Computed values

crystal; system; method; remark; result
Si(111) with one H bonded to every outermost Si atom; "etch step (*Si)2SiCl2 → the surface without it + SiCl2(g) (SiCl2 leaving; once the site has reacted with 1 HCl), 1.15 nm² supercell"; HSE06-D3(BJ)//r²SCAN+rVV10; "r2SCAN+rVV10 missed its lab check on barriers; the saddle may be that of another motion"; "forward activation energy 2.88 eV; reverse barrier from the adsorbed products 0.13 eV; overall activation energy with desorption included, taken as the largest climb from any state to a later one 3.39 eV"
F-terminated α-quartz SiO2(0001) (9.7 F/nm²); "etch step (*O)SiF3 + FNO(g) → *ONO + SiF4(g) (FNO breaking the last Si-O back bond; once the site has reacted with 1 HF), cell area 1.44 nm²"; r²SCAN+rVV10; "this method missed its lab check on barriers; a lower path may exist"; "activation barrier relative to the adsorbed reactants 0.97 eV; ΔE_TS vs. isolated reactants 0.70 eV; reverse barrier from the adsorbed products 1.17 eV; effective barrier (largest energy rise from an earlier to a later state along the pathway, including desorption) 0.97 eV"